Relaxed structures from a DFT study of one H atom on free-standing graphene with a divacancy whose 4 rim atoms are replaced by N

They can include metastable forms, forms that only their symmetry keeps from distorting, and reference structures, such as a clean host or a free molecule. Many lattices were held, and may come from another functional. Learned potentials proposed many of the starting structures, and made any amorphous part.

A sheet (66 C, 1 H and 4 N atoms, net moment 1 μB), relaxed in r2SCAN+rVV10:
71
Lattice="14.7365 0 0 -7.3683 12.7622 0 0 0 14" pbc="T T F"
H 13.752 0.131 0.022
C 9.24 0.347 0.016
C 11.714 0.309 0.018
N 1.876 0.422 0.029
C 4.3 0.377 0.022
C 6.768 0.355 0.018
C 11.752 1.735 0.02
N -0.563 1.816 0.025
C 1.88 1.752 0.026
C 4.317 1.787 0.022
C 6.783 1.772 0.018
C 9.258 1.761 0.017
C 0.603 2.484 0.026
C 3.09 2.497 0.023
C 5.555 2.485 0.02
C 8.021 2.472 0.017
C 10.507 2.45 0.019
C 12.995 2.478 0.022
C -1.805 3.904 0.021
C 0.635 3.904 0.023
C 3.09 3.91 0.021
C 5.551 3.897 0.019
C 8.013 3.887 0.017
C 10.479 3.878 0.019
C -0.591 4.621 0.021
C 1.861 4.616 0.021
C 4.318 4.608 0.019
C 6.781 4.597 0.017
C 9.246 4.589 0.017
C 11.695 4.604 0.019
C -3.056 6.026 0.018
C -0.604 6.043 0.019
C 1.852 6.03 0.019
C 4.311 6.021 0.018
C 6.773 6.012 0.017
C 9.232 6.011 0.017
C -1.837 6.75 0.018
C 0.622 6.745 0.018
C 3.082 6.733 0.017
C 5.541 6.72 0.017
C 7.999 6.714 0.016
C 10.449 6.736 0.017
C 3.077 8.149 0.016
C 5.532 8.132 0.016
C 7.986 8.133 0.016
C -4.304 8.16 0.017
C -1.852 8.174 0.017
C 0.615 8.163 0.017
C 4.308 8.844 0.015
C 6.756 8.834 0.016
C -3.089 8.887 0.017
C -0.619 8.874 0.017
C 1.847 8.862 0.016
C 9.197 8.86 0.016
C -5.611 10.292 0.016
C -3.124 10.319 0.019
C -0.628 10.294 0.017
C 1.847 10.278 0.015
C 4.315 10.261 0.015
C 6.797 10.252 0.015
N 7.942 10.935 0.014
C -4.366 11.036 0.02
C -1.864 11.006 0.019
C 0.614 10.992 0.016
C 3.082 10.975 0.015
C 5.535 10.966 0.016
N 5.501 12.329 0.018
C -1.842 12.42 0.019
C 0.63 12.407 0.016
C 3.097 12.391 0.016
C -4.341 12.486 0.024
